Calculated properties

Compound; Space group; Theory; Cell volume per atom [Å3/atom]
MgHfF6 (magnesium hafnium fluoride); Fm-3m; DFT (r2SCAN); 15.7